{"formula": "beta-carborundum", "case": "F atom occupying a C lattice site (F_C), q = +2, 1 unpaired spin", "xc": "r2SCAN", "remark": "rough, as an atom is too loosely held to be harmonic", "stretching force constant between F and Si (the nearest Si) [eV/Å²]": 3.1, "stretching force constant between F and Si (the 2nd to 4th nearest Si) [eV/Å²]": -1.1}